Calculated properties

[DFT (PBEsol)] (11-20)-oriented Si2CGe surface in P3m1, 6.9 Å film: surface energy = 0.4 J/m2
[PET-OMAD-S (machine-learned potential)] (11-20)-oriented SnZnSeTe surface in R3m, 10.2 Å film: surface energy = 0.3 J/m2
[r²SCAN+rVV10] (11-20)-oriented ordered Mg0.5Zn0.5O surface in P3m1, 6.6 Å film (remark: doubtful: it includes the strain energy of another functional's geometry): surface energy = 1.4 J/m2
[SevenNet-0 (machine-learned potential)] PtPdSi2 in Pmn21, (100) surface, 3.5 Å film: surface energy = 1.1 J/m2
[vdW-DF-C09] (11-20)-oriented molybdenum monophosphide surface in P-6m2, 11.2 Å film (remark: doubtful: it includes the strain energy of another functional's geometry): surface energy = 3.0 J/m2
[revPBE] (010)-oriented Si4C3Ge surface in Cm, 6.4 Å film (remark: doubtful: it includes the strain energy of another functional's geometry): surface energy = 0.9 J/m2
[SevenNet-l3i5 (machine-learned potential)] (001)-oriented Hf2Au surface in I4/mmm, 11.6 Å film: surface energy = 2.0 J/m2
[DFT (PBEsol)] SnGeO4 in P-421m, (001) surface, 18.3 Å film: surface energy = 2.4 J/m2
[r2SCAN meta-GGA] (11-20)-oriented LiCuS surface in P6_3/mmc, 9.7 Å film: surface energy = 0.6 J/m2
[DFT-LDA] (010)-oriented Ti2CoCu surface in P2_1/m, 6.0 Å film: surface energy = 2.0 J/m2
[SevenNet-0 (machine-learned potential)] (010)-oriented W5Mo surface in Cmmm, 4.5 Å film: surface energy = 2.9 J/m2
[DFT (PBEsol)] ScIn3C3 in P-6m2, (11-20) surface, 3.8 Å film: surface energy = 0.5 J/m2
[DFT (PBEsol)] (110)-oriented chalcopyrite silver gallium disulfide surface in I-42d, 8.0 Å film: surface energy = 0.4 J/m2
[MACE-MPA-0 (machine-learned potential)] Sc2O3 in C2/m, (100) surface, 16.9 Å film: surface energy = 1.0 J/m2
[DFT (PBE)] (100)-oriented PbSi2Ge3 surface in I-4m2, 6.2 Å film: surface energy = 0.7 J/m2
[PBE+rVV10L] (100)-oriented RuCuAl4 surface in P4/nmm, 8.3 Å film (remark: doubtful: it includes the strain energy of another functional's geometry): surface energy = 1.4 J/m2